DFT results

We ran rev-vdW-DF2 on self-adsorbed atomic Ni on Ni(111) (slab area 0.85 × 10⁻¹⁴ cm² per cell) (remark: lies above a mixture of thinner and denser layers in rev-vdW-DF2) and found that its work function (4.7 per nm²) is 4.71 eV, its mean Bader charge per adsorbate (4.7 per nm²) is 0.03 e, its work function (7.1 per nm²) is 4.65 eV, its mean Bader charge per adsorbate (7.1 per nm²) is 0.01 e, its work function (9.4 per nm²) is 4.89 eV and its mean Bader charge per adsorbate (9.4 per nm²) is 0.00 e.
We ran RPBE on rescaled r²SCAN geometries on an isolated [100] nanowire with a diameter of 0.55 nm, made of PtAl (P213) (8 atoms/cell, cell formula Al4Pt4) (remark: this method missed its lab check on elements' work functions; partly reconstructed from the ideal cut) and found that its work function is 4.33 eV.
We ran rev-vdW-DF2 on O adlayer on the Ru(10-11) surface (slab area 0.93 × 10⁻¹⁴ cm² per cell) (remark: the surface itself rearranges; at best metastable in rev-vdW-DF2; a forced packing, past saturation; may be far too high, as forms that rebuild the surface were set aside) and found that its work function (17.3 per nm²) is 6.84 eV and its mean Bader charge per adsorbate (17.3 per nm²) is -0.73 e.
We ran rev-vdW-DF2 on an adlayer of CN on the Si-terminated (10-12) surface of NbSi2 (slab area 1.53 × 10⁻¹⁴ cm² per cell) (remark: the surface itself rearranges) and found that its work function (10.4 per nm²) is 7.34 eV and its mean Bader charge per adsorbate (10.4 per nm²) is -1.66 e.
When an adlayer of BH on W(110) (1.14 nm² cell) is calculated with rev-vdW-DF2, the work function (14.1 per nm²) is 5.25 eV, the mean Bader charge per adsorbate (14.1 per nm²) is -0.36 e, the work function (16.7 per nm²) is 5.29 eV, the mean Bader charge per adsorbate (16.7 per nm²) is -0.33 e, the work function (19.3 per nm²) is 5.00 eV and the mean Bader charge per adsorbate (19.3 per nm²) is -0.31 e.
When initially bare CoSi2(111), ending in a Si-Co-Si trilayer, after adsorbing 16.4 H per nm² (periodic surface cell, 1.10 nm² in area) is calculated with RPBE//r²SCAN+rVV10, the work function is 4.48 eV and the change in work function from the unmodified surface is -0.57 eV.
We ran r²SCAN on a free-standing 1.71 nm diameter [110] nanowire of Mo (Im-3m) (65 atoms per repeat) (remark: this method missed its lab check on elements' work functions) and found that its work function is 4.07 eV.
We ran rev-vdW-DF2 on an adlayer of EtCp on Ir(111) (1.61 nm² cell) and found that its work function (2.5 per nm²) is 3.64 eV, its mean Bader charge per adsorbate (2.5 per nm²) is -0.23 e, its work function (3.1 per nm²) is 3.77 eV and its mean Bader charge per adsorbate (3.1 per nm²) is -0.24 e.
We ran r²SCAN on a free-standing 0.82 nm diameter [110] nanowire of MoSi2 (I4/mmm) (18 atoms per repeat, as Mo6Si12) (remark: this method missed its lab check on elements' work functions; magnetic here, unlike the bulk, perhaps spuriously) and found that its work function is 4.70 eV.
When a layer of I(ads) on (Mo,N)-terminated β-Mo2N(001) (slab area 1.08 × 10⁻¹⁴ cm² per cell) is calculated with rev-vdW-DF2, the work function (6.5 per nm²) is 4.62 eV and the mean Bader charge per adsorbate (6.5 per nm²) is -0.35 e.
We ran rev-vdW-DF2 on O adlayer on the Cu(111) surface (slab area 0.9 × 10⁻¹⁴ cm² per cell) (remark: the surface itself rearranges) and found that its work function (5.5 per nm²) is 6.20 eV, its mean Bader charge per adsorbate (5.5 per nm²) is -0.93 e, its work function (6.7 per nm²) is 6.00 eV and its mean Bader charge per adsorbate (6.7 per nm²) is -0.96 e.
We ran r²SCAN+rVV10 on a pseudomorphic Fe overlayer on Pt(100) (2 ML thick) (remark: the program warned about an electronic state) and found that its work function is 4.00 eV, its shortest distance from the first layer to substrate Pt is 2.61 Å, its Bader charge per atom of the first layer is 0.36 e, its magnitude of the top layer's Hirshfeld spin moment per atom is 3.25 μB and its top layer's d-band centre relative to the Fermi level is -1.59 eV.
We ran RPBE on rescaled r²SCAN geometries on a free-standing 0.87 nm diameter [100] nanowire of Al (Fm-3m) (15 atoms per repeat) (remark: this method missed its lab check on elements' work functions) and found that its work function is 4.18 eV.
We ran rev-vdW-DF2 on O adlayer on the Rh(111) surface (slab area 1.01 × 10⁻¹⁴ cm² per cell) and found that its work function (7.9 per nm²) is 6.42 eV, its mean Bader charge per adsorbate (7.9 per nm²) is -0.70 e, its work function (9.9 per nm²) is 6.58 eV, its mean Bader charge per adsorbate (9.9 per nm²) is -0.68 e, its work function (11.9 per nm²) is 6.73 eV and its mean Bader charge per adsorbate (11.9 per nm²) is -0.67 e.
We ran RPBE on rescaled r²SCAN geometries on a freestanding 0.59-nm-thick (001)-oriented thin film of NbAs (I41md) (asymmetric slab of 4 atomic layers, ordered F adlayer (8.3 atoms/nm²) on the Nb-terminated top surface) (remark: this method missed its lab check on elements' work functions) and found that its work function (mean of the top and bottom faces) is 5.21 eV.
We ran PBEsol on a free-standing 0.2 nm thick (110) film of CoAl (Pm-3m) (1 atomic layer) (remark: this method missed its lab check on elements' work functions) and found that its work function is 4.65 eV.
We ran rev-vdW-DF2 on an adlayer of NH on the Al-terminated (100) surface of NiAl (slab area 1.0 × 10⁻¹⁴ cm² per cell) (remark: the surface itself rearranges; lies above a mixture of thinner and denser layers in rev-vdW-DF2) and found that its work function (4.0 per nm²) is 3.15 eV and its mean Bader charge per adsorbate (4.0 per nm²) is -1.67 e.
When a pseudomorphic Ta overlayer on Ru(0001) (3 ML thick) is calculated with r²SCAN+rVV10, the work function is 5.56 eV, the shortest distance from the first layer to substrate Ru is 2.81 Å, the Bader charge per atom of the first layer is 0.30 e, the magnitude of the top layer's Hirshfeld spin moment per atom is 0.00 μB and the top layer's d-band centre relative to the Fermi level is 1.00 eV.
When a freestanding 1.18-nm-thick (100)-oriented thin film of Pt (Fm-3m) (6 ML thick) is calculated with PBEsol (remark: this method missed its lab check on elements' work functions), the work function is 5.80 eV.
We ran r²SCAN+rVV10 on a pseudomorphic Ag overlayer on Fe(100) (3 ML thick) and found that its work function is 4.38 eV, its shortest distance from the first layer to substrate Fe is 2.75 Å, its Bader charge per atom of the first layer is -0.19 e, its magnitude of the top layer's Hirshfeld spin moment per atom is 0.02 μB and its top layer's d-band centre relative to the Fermi level is -4.33 eV.
When initially unpassivated TiN(100) with bromine adsorbed to an areal density of 5.6 atoms/nm² (periodic surface cell, 0.71 nm² in area) is calculated with rev-vdW-DF2//r²SCAN+rVV10, the work function is 5.83 eV and the change in work function from the unmodified surface is 2.64 eV.
When an adlayer of C2H5 on Al-terminated γ-TiAl(110) (slab area 1.37 × 10⁻¹⁴ cm² per cell) is calculated with rev-vdW-DF2 (remark: the surface itself rearranges; may be far too high, as forms that rebuild the surface were set aside), the work function (8.8 per nm²) is 4.03 eV and the mean Bader charge per adsorbate (8.8 per nm²) is -0.78 e.
When Co(0001) slab with a CN adsorbate layer (slab area 0.85 × 10⁻¹⁴ cm² per cell) is calculated with rev-vdW-DF2 (remark: the surface itself rearranges), the work function (5.9 per nm²) is 6.06 eV, the mean Bader charge per adsorbate (5.9 per nm²) is -0.79 e, the work function (7.1 per nm²) is 6.47 eV and the mean Bader charge per adsorbate (7.1 per nm²) is -0.73 e.
When a freestanding 1.18-nm-thick (111)-oriented thin film of Al3Sc (Pm-3m) (slab of 5 atomic layers, ordered N adlayer (3.5 atoms/nm²) on the top surface) is calculated with PBEsol on rescaled r²SCAN geometries (remark: this method missed its lab check on elements' work functions), the work function (mean of the top and bottom faces) is 4.55 eV.